DFT results

We ran r²SCAN on Ag (Fm-3m) (in tension along [110], other stresses relaxed) and found that its tensile Cauchy stress σ at a strain of 8.8% is 2.64 GPa and its tensile Cauchy stress σ at a strain of 10% is 2.42 GPa.
When a free-standing [2$\bar{1}$$\bar{1}$0] nanowire (d = 1.53 nm) of osmium (P6$_3$/mmc) (periodic cell of 36 atoms, current parallel to the wire, at 300 K) is calculated with PBEsol + non-self-consistent spin-orbit coupling on rescaled r²SCAN geometries (remark: not checked against measurements), the ballistic conductance G$_b$ is 31.0 G₀, the area-normalized ballistic conductance is 1.31 ×10¹⁵ S/m², the Sharvin conductance per unit area relative to the bulk value is 1.16 and the conductivity ratio σ/σ$_{bulk}$ assuming equal, constant relaxation times is 0.779.
When the attack of H$_2$SO$_4$(aq) that breaks the Si–N bond of Si(OH)$_3$-NHSiH$_3$ (a cluster representing silicon nitride) (associative route in 1 M pre-associated etchant with 3 extra explicit solvent waters) is calculated with ωB97M-V/SMD//B3LYP-D4 (remark: this method missed its lab check), the electronic energy ΔE of the prereaction complex referenced to the free reactants is -62.0 kJ mol⁻¹, the electronic energy of the first transition state (Si-O bond formation) relative to the separated reactants is -48.8 kJ mol⁻¹, the relative electronic energy of the adduct intermediate (separated reactants set to zero) is -82.7 kJ mol⁻¹, the electronic energy of TS2 (Si-N bond cleavage) relative to the separated reactants is -53.6 kJ mol⁻¹ and the relative electronic energy of the product complex (separated reactants set to zero) is -110.5 kJ mol⁻¹.
We ran r²SCAN+rVV10 on wurtzite Al0.75Sc0.25N with O on 12.5% of the anion sites and compensating vacancies on 4.17% of the cation sites (stress-free, one quasi-random Al34Sc12N42O6 cell) (remark: the same calculation in HSE06 missed its lab check) and found that its calculated bandgap energy (counting any defect levels) is 3.24 eV.
We ran r²SCAN+rVV10//rev-vdW-DF2 on the reaction CH3C(C)(CH3)NH2* → CH3C(C)CH3* + NH2* on Rh(111) (remark: not checked against measurements; the slab's lower magnetic state isn't used) and found that its energy of reaction with all species adsorbed separately is -0.32 eV.
When a vanadium substitutional on Ga in IGZO (P2/m) (no cation disorder, net spin moment per supercell 1 μB in charge state +1 and 2 μB in charge state 0) is calculated with HISS (remark: this method missed its lab check), the charge-state transition level (0/+) referenced to the VBM is 2.68 eV and the charge-state transition level (0/+) under the CBM is 1.37 eV.
When gaseous MgMe (name: methylmagnesium) is calculated with ωB97M-V without VV10//ωB97X-D3(BJ) (remark: not checked against measurements), the electronic contribution to the mean static polarizability is 11.5 Å³.
When the Σ41 (910)[001] symmetric tilt grain boundary in bcc W is calculated with LAK + Landauer transport (remark: the same calculation in r2SCAN missed its lab check), the area-normalized resistance is 0.629 fΩ m², the R̄ is 32.9 % and the ballistic Landauer conductance per unit area is 0.5233 ×10¹⁵ S/m².
When solid Ti(C12H24N3)2Cl2 (C12H24N3 has SMILES CC(C)N=C([N-]C(C)C)N1CCCCC1) (molecular solid, P$\bar{1}$, 2 f.u. per primitive cell) is calculated with r²SCAN+rVV10//rev-vdW-DF2 (remark: the same calculation in rev-vdW-DF2 missed its lab check on differences between like compounds), the static sublimation energy without vibrational contributions is 184.6 kJ mol⁻¹ and the ΔH$_{sub}$(298 K) estimated as ΔE$_{static}$ − 2RT is 179.6 kJ mol⁻¹.
We ran transition-state theory on r²SCAN+rVV10 on the reaction P(SiH3)3(g) + Cl* → P(SiH3)2* + SiH3Cl(g) (exchange with a surface group; the two bonds swap partners) at a surface Ge atom next to Si on Cl-covered Si(001)-2×1 (2.36 nm² cell) (remark: not checked against measurements) and found that its log rate (base 10, s⁻¹ per free site) with the gas at 1 Torr as the initial state, at 400 °C is -7.4, its log rate (base 10, s⁻¹ per free site) with the gas at 1 Torr as the initial state, at 600 °C is -6.0, its log rate (base 10, s⁻¹ per free site) with the gas at 1 Torr as the initial state, at 800 °C is -5.1, its log rate (base 10, s⁻¹ per free site) with the gas at 1 Torr as the initial state, at 1000 °C is -4.4, its log10[k(400 °C)/s⁻¹], starting from the adsorbed state is 1.9 and its log10[k(600 °C)/s⁻¹], starting from the adsorbed state is 3.6.
We ran DD-PBE0 on HSE06 geometries on S on O's site in bixbyite In2O3 (Ia-3) (charge +3, spin 1/2, about C1 symmetry, nucleus: In with 6 O at 2.11 to 2.22 Å, 4.84 Å from the atom with the most spin) (remark: this charge is never the stable one; the isotropic part lacks core polarization) and found that its Fermi contact hyperfine parameter a of ¹¹⁵In is -69.6 MHz and its axial hyperfine parameter b for indium-115 (with A∥ = a + 2b) is 2.82 MHz.
We ran LDA on r²SCAN+rVV10 geometries on a free-standing (011) film of 5 cation layers cut from polar orthorhombic (Pmn21) HfO2 (indexed on a 3.4 × 5.1 × 3.8 Å cell, with 1 × (OH⁻ added on the positive face and H⁺ added on the negative face) per 43 Å² cell, faces named by its polarization as cut) (remark: not checked against measurements; the film left that phase as it relaxed, and what it became depends on the search) and found that its surface excess energy per unit area relative to the parent crystal and gaseous H$_2$O at 0 K, averaged over both sides is 0.984 J/m² and its ΔE vs. bulk m-phase (P21/c) and free H$_2$O at 0 K is 367.7 meV per cation.